[r²SCAN+D3(BJ)] In3GaSe2S2 (R3m), -1% biaxial strain in the (0001) plane: computed lowest direct band-gap energy E_dir = 1.316 eV
[r²SCAN] VCoSi (F-43m) (remark: doubtful): harmonic average of the effective mass of holes over crystal directions = 0.727 mₑ
[PBEsol+DMFT] Ca2ZrTiN4 (P4mm): maximum dynamically screened moment of a d shell in the paramagnetic state = 0.046 Bohr magnetons, maximum short-time (τ = 0) d-shell moment = 1.354 Bohr magnetons
[SCAN] ordered Mg0.2Cd0.8Te (I-4m2): CBM effective mass = 0.10 mₑ
[SevenNet-0 (machine-learned potential)] Y3GaN (Pm-3m): Hill-averaged shear modulus GH = 36.22 GPa, isotropic Young's modulus in the Voigt–Reuss–Hill (VRH) scheme = 95.10 GPa, elastic modulus C11 = 163.8 GPa, elastic modulus C12 = 45.14 GPa, elastic modulus C44 = 25.72 GPa, VRH Poisson's ratio = 0.313
[PET-MAD-S 1.6 (machine-learned potential)] MgCd2Zn2Se5 (I-4m2): formation energy = -0.93 eV atom⁻¹
[MVS] MgZn5S5Se (P3m1): harmonic average of the effective mass of holes over crystal directions = 0.538 mₑ
[LDA] CaOF (C2/m): computed energy gap = 3.38 eV